Compound	Space group	Case	Theory	Result	measured
Mg2EuH6	P4/mmm, #123	-	r2SCAN	ΔV/V0 on H insertion (V0 = volume of the H-free host) 19.9 %; mean H–host binding energy 0.72 eV; ΔE vs. competing phases (all H extracted) 309 meV per atom	-
HgAg2GeTeSe3	Cm, #8	-	r2SCAN	D_calc 6.37 g/cm3; energy relative to competing phases 25 meV per atom; cohesive energy of the solid 2.70 eV per atom	-
TeSe2	C2	(100) surface	r2SCAN+rVV10	specific surface energy 0.20 J/m2	-
In2Se2S	I41md	-	r2SCAN	B0 19 GPa	-
Be8Ru3Ti (10-10) surface	P3m1, #156	-	r2SCAN	specific surface energy 2.69 J/m2	-
palmierite-type Nb2Ba3O8	-	-	HSE06	computed Eg 6.14 eV	-
MgTeO4	P21/c	(011) surface	r2SCAN	valence band maximum below the vacuum level 8.01 eV	-
Ni3Cs4F10	Cmce, #64	-	r2SCAN+U	magnetic moment per atom 0.00 Bohr magnetons per atom	-
GaMnGe	P4/nmm, #129	-	r2SCAN	D_calc 6.75 g/cm3; energy relative to competing phases 41 meV per atom; cohesive energy of the solid 3.43 eV per atom; D(EF) 0.43 per eV per atom	-
PbGa2GeS6	Fdd2	-	G0W0 with spin-orbit coupling	computed Eg 2.77 eV	band gap = 2.64 eV (orthorhombic)
RuY3O7	Amm2, #38	-	HSE06	computed Eg 2.29 eV	-
Cu3Ba2O5	Cmmm, #65	double counting: fixed, bands: pbesol, kelvin: 600	PBEsol+DMFT at 600 K with a fixed double counting	magnetic-ion character at the poorer band edge in DMFT, set to 0 if gapless or if a wide band determines the gap 0.00 %	-